Computed values

Compound & Space group & System & Functional & Remark & Result \\
\hline
hexagonal niobium disilicide (NbSi2) & P6222, no. 180 & vacancy-mediated Nb self-diffusion jump, jump distance 3.25 Å, fractional displacement (0.5, 0, -0.33) & r2SCAN + a wind-force scattering model & this method missed its lab check; its sign is often wrong in transition metals & electron-wind parameter K = ρZ_wind for I ∥ jump vector, counted negative when the wind drives the atom along the electron flow -355 μΩ-cm; electron-wind coefficient K = Z*_wind ρ for current along c (negative for a push along the electron flow) -488 μΩ-cm; electron-wind parameter K, effective wind charge number multiplied by resistivity, current in the basal plane perpendicular to c (negative sign: push along the electron flow) -244 μΩ-cm \\
monoclinic ordered Sc0.125Al0.875N & Cm, no. 8 & As substituting for Al, alloy with ordered site occupancy, 2a crystallographic site with 4 adjacent nitrogen atoms, 1.91 Å away on average & HSE & the host's gap may be too narrow & transition level (+2/0) above Ev 3.01 eV; transition level (+2/0) below Ec 2.36 eV; transition level (0/−2) above Ev 4.23 eV; transition level (0/−2) below Ec 1.15 eV \\